We ran DFT (PBE) on AlBN2 (P3m1, no. 156) (+2.25% shear strain between [1-100] and [11-20]) and found that its mean nearest-neighbor separation is 1.640 angstrom, its minimum distance from B to its nearest neighbors is 1.523 angstrom and its longest B bond length in the first coordination shell is 1.523 angstrom.

When ScC (Fm-3m) (on the lattice of NbC) is calculated with DFT (PBEsol), the mean nearest-neighbor separation is 2.224 angstrom and the average nearest-neighbor distance at the 6-coordinate Sc site is 2.224 angstrom.

When HgZn3Se4 (Cm, no. 8) (on the lattice of HgZn3S4) is calculated with DFT (PBEsol) (remark: doubtful: the cells may differ in a second way, such as a distortion that only some of them made, so their differences needn't come from the stated change), the mean nearest-neighbor separation is 2.355 angstrom and the average nearest-neighbor distance at the 4-coordinate Se site is 2.396 angstrom.

When YScNi2Ga10 (Pmmm) (+4.5% shear strain between [100] and [001]) is calculated with DFT (LDA), the mean nearest-neighbor separation is 2.528 angstrom, the minimum distance from Sc to its nearest neighbors is 2.791 angstrom and the longest Sc bond length in the first coordination shell is 2.937 angstrom.

We ran DFT (PBEsol) on Sr2ZrNbO6 (Pmm2, no. 25) (on the lattice of Sr2ZrPbO6) and found that its mean nearest-neighbor separation is 2.186 angstrom and its average nearest-neighbor distance at the 6-coordinate Nb site is 2.080 angstrom.

We ran DFT (PBEsol) on HfTi2Nb3C5N (Cm) (+6.75% shear strain between [001] and [010]) and found that its mean nearest-neighbor separation is 2.123 angstrom, its minimum distance from N to its nearest neighbors is 2.102 angstrom and its longest N bond length in the first coordination shell is 2.417 angstrom.

We ran DFT (PBEsol) on a 2D sheet of TiPtSTe3 (+0.75% biaxial strain in its plane) and found that its mean nearest-neighbor separation is 2.533 angstrom, its thickness d from the bottommost to the topmost atom is 3.412 angstrom, its minimum distance from S to its nearest neighbors is 2.364 angstrom and its longest S bond length in the first coordination shell is 2.483 angstrom.

We ran rev-vdW-DF2 on PbZnBiCl (P-6m2, no. 187) (on the lattice of PbZnBiBr) and found that its mean nearest-neighbor separation is 2.888 angstrom and its average nearest-neighbor distance at the 3-coordinate Cl site is 2.473 angstrom.

We ran DFT (PBE) on BaSrCaMgGe2O8 (P3m1) (on the lattice of BaSrCaMgSi2O8) and found that its mean nearest-neighbor separation is 1.915 angstrom and its average nearest-neighbor distance at the 4-coordinate Ge site is 1.756 angstrom.

We ran DFT (PBE) on Li2SbOF5 (P31) (+1.6% biaxial strain in the (0001) plane, other dimensions held) and found that its mean nearest-neighbor separation is 1.938 angstrom, its minimum distance from O to its nearest neighbors is 1.857 angstrom and its longest O bond length in the first coordination shell is 1.910 angstrom.

When Sn3CGe2 (I-4m2, no. 119) (+4.5% uniaxial strain along [110], other dimensions held) is calculated with DFT (PBEsol), the mean nearest-neighbor separation is 2.489 angstrom, the minimum distance from Ge to its nearest neighbors is 2.620 angstrom and the longest Ge bond length in the first coordination shell is 2.628 angstrom.

When Mg4TiSnO8 (F-43m, no. 216) (+3% shear strain between [110] and [001]) is calculated with DFT (r2SCAN), the mean nearest-neighbor separation is 1.945 angstrom, the minimum distance from Mg to its nearest neighbors is 2.043 angstrom and the longest Mg bond length in the first coordination shell is 2.114 angstrom.

We ran DFT (PBEsol) on Zr3C2 (P63/mmc) (on the lattice of Ta3C2) and found that its mean nearest-neighbor separation is 2.178 angstrom and its average Zr-site bond length (first coordination sphere) is 2.209 angstrom.

We ran DFT (PBEsol) on Li2Sr2CTe (Pmn2_1, no. 31) (+1.6% uniaxial strain along [100], other dimensions held) and found that its mean nearest-neighbor separation is 2.529 angstrom, its minimum distance from Te to its nearest neighbors is 2.792 angstrom and its longest Te bond length in the first coordination shell is 3.375 angstrom.

We ran DFT (PBE) on IrPtO4 (Cmmm, no. 65) (+2% uniaxial strain along [100], other dimensions held) and found that its mean nearest-neighbor separation is 2.005 angstrom, its minimum distance from O to its nearest neighbors is 1.977 angstrom and its longest O bond length in the first coordination shell is 2.040 angstrom.

We ran DFT (PBEsol) on GaAlAs2 (P3m1, no. 156) (on the lattice of GaAlP2) and found that its mean nearest-neighbor separation is 2.361 angstrom and its average nearest-neighbor distance at the 4-coordinate As site is 2.362 angstrom.

We ran DFT (PBEsol) on Mg5ZnP2BiAs (Amm2, no. 38) (on the lattice of Cd5ZnP2BiAs) and found that its mean nearest-neighbor separation is 2.522 angstrom and its average Mg-site bond length (first coordination sphere) is 2.675 angstrom.

When monoclinic HfO2 (+3.6% shear strain between [001] and [010]) is calculated with DFT (PBE), the mean nearest-neighbor separation is 2.075 angstrom, the minimum distance from Hf to its nearest neighbors is 2.038 angstrom and the longest Hf bond length in the first coordination shell is 2.315 angstrom.

When CdZn3S3Se (Pm, no. 6) (+1.5% biaxial strain in the (001) plane, other dimensions held) is calculated with DFT (PBEsol), the mean nearest-neighbor separation is 2.378 angstrom, the minimum distance from Zn to its nearest neighbors is 2.320 angstrom and the longest Zn bond length in the first coordination shell is 2.489 angstrom.

When a 2D sheet of GeSb2STe3 (-3% uniaxial strain in its plane, at right angles to a shortest lattice vector) is calculated with DFT (r2SCAN), the mean nearest-neighbor separation is 2.820 angstrom, the thickness d from the bottommost to the topmost atom is 11.04 angstrom and the in-plane transverse strain is 1.254 %.

When Hf4Zr3C3N4 (I4mm) (+2% uniaxial strain along [100], other dimensions held) is calculated with DFT (PBE), the mean nearest-neighbor separation is 2.292 angstrom, the minimum distance from C to its nearest neighbors is 2.264 angstrom and the longest C bond length in the first coordination shell is 2.329 angstrom.

We ran DFT (PBE) on Cu5Co3 (P-6m2) (on the lattice of Cu5Al3) and found that its mean nearest-neighbor separation is 2.388 angstrom and its average Co-site bond length (first coordination sphere) is 2.598 angstrom.

We ran DFT (PBE) on Ba2AlTaO6 (P4/mmm) (on the lattice of Ba2TiTaO6) and found that its mean nearest-neighbor separation is 2.166 angstrom and its average nearest-neighbor distance at the 6-coordinate Al site is 2.055 angstrom.

When Sn3GeO8 (Cmmm, no. 65) (-3% uniaxial strain along [001], other dimensions held) is calculated with DFT (PBE), the mean nearest-neighbor separation is 1.971 angstrom, the minimum distance from Sn to its nearest neighbors is 2.037 angstrom and the longest Sn bond length in the first coordination shell is 2.096 angstrom.